Simulation summary

Pt4Ir5 in I4/mmm, (301)-oriented surface / DFT-r2SCAN / γ_surf 2.1 J/m2
NiLi4Sb2O8 in P21/c / r2SCAN+U / shear modulus 22 GPa / E-modulus 57 GPa
monoclinic zirconia, (11-1)-oriented surface / r2SCAN+rVV10 / γ_surf 1.4 J/m2 [measured: ZrO2 (monoclinic, P21/c): mean surface energy 1.9 J/m² (surface enthalpy, derived from experimental data)]
NaBaSi in Cmcm / DFT-r2SCAN / minimum over directions of the phonon-limited resistivity ρ at room temperature (r2SCAN, with SOC correction if any) 15.42 μΩ cm
AlSiTe3 in P-31m / HSE06+D3 / theoretical minimum vertical gap between the valence and conduction bands 1.69 eV / theoretical band gap including spin-orbit coupling 1.27 eV / D_calc 5.39 g/cc / energy relative to the most stable decomposition products -62 meV/atom
Mo2Y2C3 in C2/m / r2SCAN, Reuss's bound at 300 K / BR (300 K, r2SCAN) 156.1 GPa
CsYSe2O6 in Pa-3, (201)-oriented surface / DFT-r2SCAN (remark: perhaps lowered by a distortion) / γ_surf 0.7 J/m2
Ga2MgSiN4 in Pmn21 / r2SCAN+rVV10 / lowest zone-centre optical mode frequency 145 cm⁻¹ / ω_max(Γ) with LO–TO splitting 938 cm⁻¹ / average polar-mode frequency ⟨ω⟩ 533 cm⁻¹
ordered Cd0.8Zn0.2Te in R3m / phonons at Γ and the response to a field (r2SCAN+rVV10) / total (electronic + ionic) dielectric constant passed to AMSET 10.6 / effective polar phonon energy 21 meV
TlNa3O2 in Pnma / DFT-HSE06 / theoretical bandgap energy 2.7 eV
Ga3Y in Pm-3m, (100)-oriented surface / DFT-r2SCAN / γ_surf 0.9 J/m2
ordered Mg0.2Zn0.8Te in P3m1 / HSEsol / theoretical minimum vertical gap between the valence and conduction bands 2.20 eV / theoretical band gap including spin-orbit coupling 1.89 eV / D_calc 5.30 g/cc / energy relative to the most stable decomposition products 15 meV/atom